First-principles data

Compound  Space group  System  Functional  Result
Yb2AgAuIn4  Amm2  -  r²SCAN  distance from Ag to its farthest first-shell neighbor 3.256 Å
WRh2Al  P4/mmm  +2% (100) biaxial strain, out-of-plane dimension fixed  PBEsol  density of states within about 0.2 eV of the Fermi energy 0.359 states/eV per atom; Fermi velocity averaged over the Fermi surface 5.465 10⁵ m/s; elastic strain energy 19.59 meV per atom; average in-plane normal stress (+ tensile, − compressive) 11.00 GPa